{"compound": "In₄NiCa (110) surface", "space_group": "Cmcm", "system": "slab thickness = 12.7 Å", "method": "DFT-r2SCAN", "work function φ [eV]": 3.76}